Calculated properties

r²SCAN+U gives Rb3NiCl5 (space group C2/m) a mass density of 2.96 g/cm³ and a decomposition energy ΔE_d (compound minus competing phases) of 60 meV per atom.

DFT-r2SCAN predicts that Nb6Si2O11 (space group P-3m1) has a mass density of 6.05 g/cm³ and a cohesive energy E_c of 6.73 eV/atom.